{"formula": "Pd4In3Sn2Sb", "sg": "P3m1, #156", "xc": "PBEsol", "volume per atom [Å^3/atom]": 20.9}
{"formula": "Ta5Pt", "sg": "C2/m, #12", "xc": "HISS", "volume per atom [Å^3/atom]": 17.4}